First-principles data

Within r2SCAN+rVV10, the reaction Si-O + H2 → Si-H + H-O of one molecule with one Si-O bond in non-crystalline Zn2SiO4 (at one 1.6 Å bond chosen for a low-energy saddle point, where the Si under attack has 4 O neighbours and the leaving O has 1 Si and 1 Zn, its other bond lying at 109° to this one) (remark: barely checked against measurements; a learned potential made the glass; probably about 0.2 eV too low, to judge by coupled cluster on molecules; the search is unsure in glasses with a metal; reducing the cations instead may be far more favourable; the highest of 2 saddles; a higher saddle may lie on the way) is found to have a transition-state energy (relative to the free gas and the empty glass) of 1.16 eV. The reaction Ge-Se + HF → Ge-F + H-Se of one molecule with one Ge-Se bond in amorphous GeSe2 (at one 2.56 Å bond picked for a low transition state, with the attacked Ge bonded to 2 Se, and the leaving Se to 2 Ge at an angle of 111° to the bond) was studied in r2SCAN+rVV10 (remark: barely checked against measurements; a learned potential made the glass; other bonds change too; probably about 0.2 eV too low, to judge by coupled cluster on molecules), where its transition-state energy (relative to the free gas and the empty glass) equals 0.35 eV and its activation barrier (from the molecule's lowest state beside the bond) equals 0.50 eV. The reaction Si-O + HCl → Si-Cl + H-O of one molecule with one Si-O bond in amorphous SiOₓ with x = 1.75 (modelled as Si40O70) (at one 1.62 Å bond picked as typical, with the attacked Si bonded to 4 O, and the leaving O to 2 Si at an angle of 127° to the bond) was studied in rev-vdW-DF2 on r2SCAN+rVV10 geometries (remark: barely checked against measurements; the glass is a bond-switching model; probably about 0.2 eV too low, to judge by coupled cluster on molecules), where its transition-state energy (relative to the free gas and the empty glass) equals 1.62 eV and its activation barrier (from the molecule's lowest state beside the bond) equals 1.76 eV. The reaction Ti-O + NH3 → Ti-NH2 + H-O of one molecule with one Ti-O bond in non-crystalline SrTiO3 (one reaction site chosen for a low transition state: 1.77 Å bond, attacked Ti 5-fold coordinated by O, leaving O linked to 1 Ti and 3 Sr, making angles of 91°, 100° and 147° with the bond) was studied in rev-vdW-DF2 on r2SCAN+rVV10 geometries (remark: barely checked against measurements; a learned potential made the glass; other bonds change too; probably about 0.2 eV too low, to judge by coupled cluster on molecules; the search is unsure in glasses with a metal; the attacked bond doesn't fully break), where its transition-state energy (relative to the free gas and the empty glass) equals 0.64 eV. Within rev-vdW-DF2//r2SCAN+rVV10, the etch step Cl(g) → Cl (on the site's own Si), with the surface's Si-Si and Si-Si (the named bond) parted, and Si-Cl formed (the first reaction of Cl• near the Si-Si back bond of (*Si)2SiCl2; once the site has reacted with 1 Cl2) on Si(111) with a full layer of Cl, one on each top Si atom (A = 1.15 nm² per surface cell) (remark: r2SCAN+rVV10 missed its lab check on barriers; an adsorbed atom starts beneath the surface; another bond may react more easily; includes the strain of a crowded layer; semilocal DFT tends to lower or remove radicals' barriers; without the halogen atom's spin-orbit coupling) is found to have a transition-state energy (relative to the separated reactants) of -0.35 eV. The ligand transfer F* + In(CH3)3 → CH3* + InF(CH3)2, which hands CH3 to a top Zr atom (originally bonded to 6 F) on β-ZrF4(-111) (1.80 nm² cell) was studied in HSE06-D3(BJ)//r2SCAN+rVV10 (remark: r2SCAN+rVV10 missed its lab check on barriers; a higher saddle may lie on the way; a lower path may exist; the barrier may be largely the molecule's release from another site; the saddle may be that of another motion), where its transition-state energy (relative to the separated reactants) equals -0.26 eV, its reverse barrier (from the adsorbed products) equals 0.64 eV and its overall barrier (largest rise from any state to a later one, desorption included) equals 2.06 eV. Within RPBE//r2SCAN+rVV10, the ligand transfer O* + PCl3 → O-PCl2* + Cl*, which hands Cl to a top Ti atom (originally bonded to 5 O) on (110)-oriented rutile TiO2 with a bare surface (A = 1.15 nm² per surface cell) (remark: not checked against measurements; a higher saddle may lie on the way; a lower path may exist; a spin crossing wasn't calculated; its electronic state is in doubt; other bonds change too; sensitive to the slab's thickness; the saddle covers only a later part of the step) is found to have a transition-state energy (relative to the separated reactants) of 1.30 eV. The reaction Si-O + HBr → Si-Br + H-O of one molecule with one Si-O bond in SiCO glass without hydrogen (carbon content 9 at.%, represented by Si42C10O64) (scission of a representative 1.67 Å bond, with 3 O and 1 C around the attacked silicon and 2 Si subtending 131° at the leaving oxygen) was studied in PBE0-D3(BJ) on r2SCAN+rVV10 geometries (remark: barely checked against measurements; the glass is a bond-switching model; probably about 0.2 eV too low, to judge by coupled cluster on molecules), where its transition-state energy (relative to the free gas and the empty glass) equals 1.80 eV and its activation barrier (from the molecule's lowest state beside the bond) equals 2.36 eV.